- a-Si$_3$N$_4$ terminated by F (4.3 nm⁻²) and NH (4.3 nm⁻²), Cl atom (bonded to B; one of 3 alike) of intact adsorbed BCl3, coverage 0.86 per nm²: r²SCAN ΔSCF on r²SCAN+rVV10 geometries (remark: not checked against measurements; one small patch, and a learned potential made the glass; the surface is metastable, as it has a lower form) chemical shift ΔE$_b$ of the chlorine 2p3/2 binding energy relative to chlorine bonded to boron in BCl$_3$ vapour -3.25 eV, initial-state contribution to the Cl 2p3/2 core-level shift relative to Cl bonded to B in gas-phase BCl$_3$ -1.98 eV, electronic relaxation part of the chlorine 2p3/2 XPS shift, referenced to Cl attached to B in BCl$_3$ vapour -1.27 eV
- fluorinated (001)-oriented m-HfO$_2$ slab with 7.6 bridge-bonded F atoms per nm², Cl atom (bonded to Si, and to Hf of the surface) of intact adsorbed SiMe3Cl, coverage 0.95 per nm²: HSE06 ΔSCF on r²SCAN+rVV10 geometries (remark: not checked against measurements; one of several forms of this termination; the surface is metastable, as it has a lower form; at best metastable, as a reacted form is lower) Cl 2p3/2 binding energy shift relative to Cl bonded to Si in gas-phase trimethylchlorosilane 0.35 eV
- bare α-quartz SiO2(0001), closed by siloxane bridges, Cl atom (bonded to Al) of intact adsorbed AlMe2Cl, coverage 0.70 per nm²: r²SCAN ΔSCF on r²SCAN+rVV10 geometries (remark: not checked against measurements) Cl 2p3/2 BE shift from gas-phase Al(CH3)2Cl Cl bonded to Al -1.34 eV, initial-state part of the Cl 2p3/2 shift (relative to Cl bonded to Al in gaseous AlMe2Cl) -0.58 eV, final-state (screening) part of the Cl 2p3/2 shift (relative to Cl bonded to Al in gaseous AlMe2Cl) -0.76 eV